formula, symmetry, theory, result
Na3BSe3, P63/m, HSE06, "highest vibration at Γ, without the longitudinal shift, in HSE06 718 cm⁻¹; strength of the strongest infrared line in HSE06 983 km/mol per formula unit; strength per volume of all the infrared lines in HSE06 9.04 km/mol per Å³; share of the strongest infrared line in the strength of all, in HSE06 59 %; frequency of the strongest infrared line in HSE06 718 cm⁻¹"
xenon difluoride, P63/mmc, HSE06+D3, "highest vibration at Γ, without the longitudinal shift, in HSE06 544 cm⁻¹; share of the strongest infrared line in the strength of all, in HSE06 90 %; strength of the strongest infrared line in HSE06 599 km/mol per formula unit; strength per volume of all the infrared lines in HSE06 8.44 km/mol per Å³; frequency of the strongest infrared line in HSE06 486 cm⁻¹"
Ga3AlP4, I-42m, HSE06, "highest vibration at Γ, without the longitudinal shift, in HSE06 447 cm⁻¹; strength of the strongest infrared line in HSE06 1012 km/mol per formula unit; strength per volume of all the infrared lines in HSE06 18.44 km/mol per Å³; share of the strongest infrared line in the strength of all, in HSE06 34 %"
MgCdZnAs2, P3m1, HSE06, "highest vibration at Γ, without the longitudinal shift, in HSE06 240 cm⁻¹; strength of the strongest infrared line in HSE06 1236 km/mol per formula unit; strength per volume of all the infrared lines in HSE06 16.75 km/mol per Å³; share of the strongest infrared line in the strength of all, in HSE06 67 %; frequency of the strongest infrared line in HSE06 212 cm⁻¹"